The (100) surface of (SF3)(BF4) (P213) was studied in r2SCAN+rVV10, where its surface energy equals 0.12 J/m2. the CdZnSb₃As (103) surface (P4₁) was studied in r2SCAN meta-GGA (remark: may be polar), where its surface energy equals 0.42 J/m2. Within r2SCAN meta-GGA, the Sc₂VC₂ (101̄2) surface (P3̄m1) is found to have a surface energy of 1.24 J/m2. Within r2SCAN meta-GGA, the GdMnNi₂Cu₂ (121) surface (Imm2) is found to have a surface energy of 1.60 J/m2. the Ni₂Ga₂Al (022̄1) surface (P3̄m1) (NM calculation) was studied in r2SCAN meta-GGA, where its surface energy equals 1.73 J/m2. the Hf₇ZrO₁₆ (011̄) surface (P1) was studied in r2SCAN meta-GGA, where its surface energy equals 1.44 J/m2. the LuHf₃Be₄Ge₄ (110) surface (Fmm2) was studied in r2SCAN meta-GGA, where its surface energy equals 1.79 J/m2. Within r2SCAN meta-GGA, the (102) surface of VMn2Co3Ge2Si (Amm2) is found to have a surface energy of 1.79 J/m2. Within r2SCAN+U, the NaMnF₃ (100) surface (Pnma) is found to have a surface energy of 0.61 J/m2. Within r2SCAN meta-GGA, the TlBa₂NbO₆ (001) surface (I4/m) is found to have a surface energy of 1.01 J/m2. Within r2SCAN meta-GGA, the (001) surface of Y2ScAlO (P4/mmm) is found to have a surface energy of 1.32 J/m2. Within r2SCAN meta-GGA, the (011) surface of ZnGaGeN3 (C2221) is found to have a surface energy of 1.96 J/m2.